{"formula": "cadmium metaniobate (CdNb2O6)", "sg": "C2/m, No. 12", "xc": "CHGNet 0.3.0 (machine-learned potential)", "lowest optical phonon at the zone centre (negative if imaginary) [cm⁻¹]": 71.75}
{"formula": "Ba3SrZn2As2Sb2", "sg": "Pm, No. 6", "xc": "PET-OMat-S (machine-learned potential)", "lowest optical phonon at the zone centre (negative if imaginary) [cm⁻¹]": 28.27}